Computed values

formula & symmetry & system & method & result \\
\hline
Mo2SSeTe2 & P3m1 & - & PBE+D3(BJ) & a 3.351 Å; c 12.97 Å \\
CuSe2 & Pnnm & S substituting for Se, 12.5% S & DFT-PBE & a 5.006 Å; lattice parameter b 6.202 Å; c 3.795 Å; average distance from the dopant site to its 4 nearest neighbors 2.420 Å; per-atom volume change ΔV/V$_{0}$ -1.956 % \\